compound & symmetry & system & method & remark & nearest-neighbour Al–O distance, charge state -1 [angstrom] & Al displacement from the ideal lattice site, charge state -1 [angstrom] \\
\hline
HfO$_4$Zr & Cmmm, No. 65 & $\mathrm{Al_{Hf}}$ & DD-RSH-CAM & this charge state isn't settled & 1.99 & 0.01 \\